We ran r2SCAN on Hf4IrAu (P4/mmm, No. 123) (uniaxial [001] strain of +1%) and found that its near-Fermi-level density of states (DOS, window half-width ≈ 0.2 eV) is 0.471 states/eV per atom, its strain energy is 0.697 meV per atom and its uniaxial stress (+ tensile, − compressive) is 1.040 GPa.
We ran PBEsol on LaNiRuSi2 (I-4m2, No. 119) (constrained to the LaNiRuGe2 lattice) and found that its near-Fermi-level density of states (DOS, window half-width ≈ 0.2 eV) is 0.585 states/eV per atom, its unscreened plasma energy averaged over polarisation directions is 3.948 eV, its ωp (basal plane) is 3.337 eV, its intraband plasma frequency ωp (E ∥ c) is 4.950 eV, its ⟨ρλ⟩ (orientational average) is 15.16 10⁻¹⁶ Ω m² and its ab-plane ρ × λ is 19.97 10⁻¹⁶ Ω m².
When Sc3InO (Pm-3m) is calculated with LDA, the near-Fermi-level density of states (DOS, window half-width ≈ 0.2 eV) is 0.592 states/eV per atom.
When BaSc2Ag3 (P4/mmm, No. 123) is calculated with mBEEF, the near-Fermi-level density of states (DOS, window half-width ≈ 0.2 eV) is 0.711 states/eV per atom.
We ran LDA+SOC on ZrGaZn2 (I4/mmm, No. 139) and found that its near-Fermi-level density of states (DOS, window half-width ≈ 0.2 eV) is 0.541 states/eV per atom and its avg. Fermi velocity vF is 5.574 10⁵ m/s.
When Nb2W3Mo4 (P-3m1, No. 164) (-1% (0001) biaxial strain) is calculated with HISS, the near-Fermi-level density of states (DOS, window half-width ≈ 0.2 eV) is 0.268 states/eV per atom, the strain energy is 4.382 meV per atom and the ⟨σ∥⟩ (tension positive) is -4.234 GPa.
We ran HSE06 on SrHg2Ga2 (I4/mmm) and found that its near-Fermi-level density of states (DOS, window half-width ≈ 0.2 eV) is 0.371 states/eV per atom.
When Sc2ZnSb (Amm2) is calculated with HISS+SOC, the near-Fermi-level density of states (DOS, window half-width ≈ 0.2 eV) is 0.484 states/eV per atom and the avg. Fermi velocity vF is 4.502 10⁵ m/s.
We ran PBEsol on Sc3TiAu4 (P4/mmm) (on the lattice of Sc3TiIr4) and found that its near-Fermi-level density of states (DOS, window half-width ≈ 0.2 eV) is 0.890 states/eV per atom.
When AgSc2In (P4/mmm, No. 123) (constrained to the MgSc2In lattice) is calculated with HSE06, the near-Fermi-level density of states (DOS, window half-width ≈ 0.2 eV) is 0.508 states/eV per atom and the avg. Fermi velocity vF is 5.767 10⁵ m/s.
We ran r2SCAN on TiPt2 (I4/mmm) and found that its near-Fermi-level density of states (DOS, window half-width ≈ 0.2 eV) is 0.645 states/eV per atom, its avg. Fermi velocity vF is 3.246 10⁵ m/s, its unscreened plasma energy averaged over polarisation directions is 4.661 eV, its ωp (basal plane) is 5.194 eV, its intraband plasma frequency ωp (E ∥ c) is 3.349 eV and its ⟨ρλ⟩ (orientational average) is 11.95 10⁻¹⁶ Ω m².
We ran rVV10 on Ti4MoRu3 (P4/mmm) and found that its near-Fermi-level density of states (DOS, window half-width ≈ 0.2 eV) is 0.625 states/eV per atom.
When ZrSeTe (C2/m, No. 12) (uniaxial [100] strain of -1.6%) is calculated with rVV10, the near-Fermi-level density of states (DOS, window half-width ≈ 0.2 eV) is 0.153 states/eV per atom, the strain energy is 0.807 meV per atom and the uniaxial stress (+ tensile, − compressive) is -0.577 GPa.
When Nb5VSn2 (P-4m2) is calculated with r2SCAN, the near-Fermi-level density of states (DOS, window half-width ≈ 0.2 eV) is 1.409 states/eV per atom.
We ran GFN1-xTB (tight binding) on Nb2S (P4/nmm, No. 129) (uniaxial [110] strain of +1%) (remark: doubtful: it relaxed to a cell whose proportions differ from the given one's by over 8%) and found that its near-Fermi-level density of states (DOS, window half-width ≈ 0.2 eV) is 1.378 states/eV per atom, its strain energy is 1.065 meV per atom and its uniaxial stress (+ tensile, − compressive) is 1.469 GPa.
We ran HSE12s+SOC on RuPt2Al4 (R-3m, No. 166) and found that its near-Fermi-level density of states (DOS, window half-width ≈ 0.2 eV) is 0.217 states/eV per atom.
When CaCuF6 (R-3, No. 148) (-0.8% (0001) biaxial strain) is calculated with r2SCAN (remark: doubtful: the average over energy may be far from the value at the Fermi level itself, and can even change the other way), the near-Fermi-level density of states (DOS, window half-width ≈ 0.2 eV) is 0.639 states/eV per atom.
When HfNbAsP (P-6m2) (on the lattice of HfZrAsP) is calculated with HSE06, the near-Fermi-level density of states (DOS, window half-width ≈ 0.2 eV) is 0.399 states/eV per atom.
We ran LDA on Ru5Ni (P4/mmm, No. 123) (constrained to the Fe5Ni lattice) and found that its near-Fermi-level density of states (DOS, window half-width ≈ 0.2 eV) is 0.991 states/eV per atom.
We ran PBEsol on L12 YAl3 and found that its near-Fermi-level density of states (DOS, window half-width ≈ 0.2 eV) is 0.305 states/eV per atom, its avg. Fermi velocity vF is 8.114 10⁵ m/s, its G_VRH is 65.78 GPa, its Young's modulus (Voigt–Reuss–Hill average) is 155.5 GPa, its C11 is 165.6 GPa and its C12 is 39.61 GPa.
When BaCuZnGa2 (I-4m2, No. 119) (constrained to the BaAuZnGa2 lattice) is calculated with r2SCAN, the near-Fermi-level density of states (DOS, window half-width ≈ 0.2 eV) is 0.588 states/eV per atom, the unscreened plasma energy averaged over polarisation directions is 4.605 eV, the ωp (basal plane) is 4.552 eV, the intraband plasma frequency ωp (E ∥ c) is 4.709 eV, the ⟨ρλ⟩ (orientational average) is 14.76 10⁻¹⁶ Ω m² and the ab-plane ρ × λ is 13.93 10⁻¹⁶ Ω m².
We ran r2SCAN on SrAuCuSi2 (I-4m2, No. 119) (uniaxial [001] strain of +1.6%) and found that its near-Fermi-level density of states (DOS, window half-width ≈ 0.2 eV) is 0.295 states/eV per atom, its strain energy is 1.801 meV per atom and its uniaxial stress (+ tensile, − compressive) is 2.005 GPa.
When W3Fe (Fm-3m, No. 225) is calculated with revTPSS (remark: not the ground state), the near-Fermi-level density of states (DOS, window half-width ≈ 0.2 eV) is 0.549 states/eV per atom, the avg. Fermi velocity vF is 3.093 10⁵ m/s, the near-EF spin polarization is 17.79 % and the largest atomic spin magnetic moment is 1.902 μ_B.
We ran LDA on TiTa4 (R-3m, No. 166) and found that its near-Fermi-level density of states (DOS, window half-width ≈ 0.2 eV) is 1.498 states/eV per atom.
We ran PBEsol on Ti2PtCuAl2 (P-6m2) and found that its near-Fermi-level density of states (DOS, window half-width ≈ 0.2 eV) is 0.825 states/eV per atom, its G_VRH is 60.73 GPa, its Young's modulus (Voigt–Reuss–Hill average) is 160.8 GPa, its C11 is 277.6 GPa, its C12 is 120.2 GPa and its C13 is 99.39 GPa.
We ran TM on Cu3S2 (R32, No. 155) (remark: doubtful: the average over energy may be far from the value at the Fermi level itself, and can even change the other way) and found that its near-Fermi-level density of states (DOS, window half-width ≈ 0.2 eV) is 0.963 states/eV per atom.
When ScZn2Al (P4/mmm) is calculated with r2SCAN, the near-Fermi-level density of states (DOS, window half-width ≈ 0.2 eV) is 0.557 states/eV per atom, the avg. Fermi velocity vF is 5.990 10⁵ m/s, the unscreened plasma energy averaged over polarisation directions is 6.307 eV, the ωp (basal plane) is 6.056 eV, the intraband plasma frequency ωp (E ∥ c) is 6.783 eV and the ⟨ρλ⟩ (orientational average) is 8.808 10⁻¹⁶ Ω m².
We ran LDA on ScBC (P6_3/mmc, No. 194) and found that its near-Fermi-level density of states (DOS, window half-width ≈ 0.2 eV) is 0.119 states/eV per atom.
We ran rSCAN on CaLaNi (I4mm, No. 107) and found that its near-Fermi-level density of states (DOS, window half-width ≈ 0.2 eV) is 1.029 states/eV per atom.
When TlAu2Sb (R-3m) is calculated with r2SCAN, the near-Fermi-level density of states (DOS, window half-width ≈ 0.2 eV) is 0.455 states/eV per atom and the avg. Fermi velocity vF is 9.799 10⁵ m/s.
When SrCaCo4Ge4 (Cmmm, No. 65) is calculated with optB88-vdW, the near-Fermi-level density of states (DOS, window half-width ≈ 0.2 eV) is 0.457 states/eV per atom.
We ran rVV10+SOC on Cd2Au3Si (R-3m, No. 166) and found that its near-Fermi-level density of states (DOS, window half-width ≈ 0.2 eV) is 0.372 states/eV per atom.